Simulation summary

2H-LaBr<sub>2</sub> in P6<sub>3</sub>/mmc, hexagonal, sheet, 2L by r²SCAN+D3(BJ) -> E<sub>vac</sub> − E<sub>F</sub> 4.10 eV
LiTa2S4 in P-3m1, sheet, 1 layer by DFT (r2SCAN) -> E<sub>vac</sub> − E<sub>F</sub> 5.90 eV
EuGe2-type CaSi<sub>2</sub>, (11-20) surface, thickness t = 7.8 Å by DFT (PBEsol) -> E<sub>vac</sub> − E<sub>F</sub> 3.89 eV
TaWN<sub>2</sub> in P-6m2, hexagonal, (11-20) surface, thickness t = 7.3 Å by DFT (PBE) -> E<sub>vac</sub> − E<sub>F</sub> 4.52 eV